DFT results

aluminum(III) oxide in R3m, neutral O monovacancy (site 3 of 3), Al-rich limit, 35-atom supercell
functional: PET-OMat-S (machine-learned potential)
formation energy: 1.68 eV

rhombohedral chromic chloride in R-3, neutral Cr monovacancy, Cr-rich limit, 32-atom supercell
functional: SevenNet-0 (machine-learned potential)
remark: doubtful: it includes the strain energy of another functional's geometry
formation energy: 4.60 eV

TaWMo<sub>3</sub>P<sub>5</sub> in P3m1, neutral Mo antisite on the P site (site 4 of 5), 30-atom simulation cell, with respect to the elemental phases
functional: MACE-MPA-0 (machine-learned potential)
formation energy: 3.79 eV

Ga<sub>3</sub>PAs<sub>2</sub> in P3m1, neutral O interstitial defect, in-plane biaxial strain of -0.75%, (0001) orientation (pseudocubic {111}), 24-atom simulation cell, elemental phases as reference
functional: PBEsol
remark: doubtful: it includes the strain energy of another functional's geometry
formation energy: -1.71 eV

ordered Ga<sub>0.75</sub>Al<sub>0.25</sub>P<sub>0.75</sub>As<sub>0.25</sub> in R3m, neutral P monovacancy (site 2 of 3), 32-atom simulation cell, with respect to the elemental phases
functional: PET-OMat-S+D3(BJ) (machine-learned potential)
formation energy: 3.23 eV

In<sub>6</sub>GaAs<sub>7</sub> in P1, neutral In monovacancy (site 1 of 6), 28-atom simulation cell, with respect to the elemental phases
functional: PBE
remark: doubtful: it includes the strain energy of another functional's geometry
formation energy: 2.64 eV

AlNbCo<sub>6</sub> in P4/mmm, neutral Al antisite on the Nb site, 32-atom simulation cell, with respect to the elemental phases
functional: SevenNet-l3i5 (machine-learned potential)
formation energy: 0.14 eV

RuNiSi<sub>4</sub> in P4/mmm, neutral Si antisite on the Ni site, 24-atom simulation cell, with respect to the elemental phases
functional: SCAN
remark: doubtful: it includes the strain energy of another functional's geometry
formation energy: 1.86 eV

nickel sulphide in P4<sub>2</sub>/mmc, neutral H interstitial defect, S-rich limit, 32-atom supercell
functional: LAK
remark: doubtful: it includes the strain energy of another functional's geometry
formation energy: 0.73 eV

NbV<sub>3</sub>O<sub>8</sub> in Cmmm, neutral vanadium monovacancy (site 1 of 2), 24-atom simulation cell, with respect to the elemental phases
functional: PBEsol
formation energy: 4.79 eV

Ga2Al3AsSb4 in Cm, neutral As-on-Al antisite (site 2 of 3), 30-atom cell, from the pure elements
functional: PBEsol+D3
remark: doubtful: it includes the strain energy of another functional's geometry
formation energy: 1.48 eV

Mg2Si in Fm-3m, neutral Si-on-Mg antisite, 24-atom cell, Mg-rich
functional: PET-OMat-S (machine-learned potential)
formation energy: 1.99 eV